First-principles data

We ran r2SCAN on Zr₈₀N₂₀ glass (remark: a learned potential made the glass) and found that its ρ is 6.435 g/cm³, its ⟨CN⟩ is 11.2, its average bond length d_avg is 3.022 Å and its per-atom formation energy is -0.607 eV/atom. When 18.3Al₂O₃·28.4TiO₂·27.2SiO₂·26HfO₂ glass is calculated with r2SCAN+rVV10 (remark: a learned potential made the glass), the ρ is 4.537 g/cm³, the Young modulus is 106 GPa, the mean cation coordination number is 4.92, the average bond length d_avg is 1.882 Å and the per-atom formation energy is -3.27 eV/atom.